transition-state theory on r2SCAN+rVV10 (no better than guessing on published processes) predicts that the initial uptake of tris(acetylacetonato)ruthenium with no inhibitor on disordered RuO2 layer on Ru(0001), with 3.8 OH per nm² (a model of ruthenium's native oxide) versus amorphous Si3N4 with 4.3 NH2 and 4.3 NH per nm² (precursor at 10 Pa) (remark: this method missed its lab check on sticking probabilities; first steps on ideal surfaces, not a film's selectivity; one patch of a glass that a learned potential made; the limits are for a further step that takes 1 s or no time; the slab has a lower form; this approach missed its lab check on selectivity; uptake on oxidised Ru may be too low) has a lower limit of log10 of the uptake rate on oxidized Ru over that on Si3N4 at 150 °C of 11.6 and an upper limit of log10 of the uptake rate on oxidized Ru over that on Si3N4 at 150 °C of 14.2.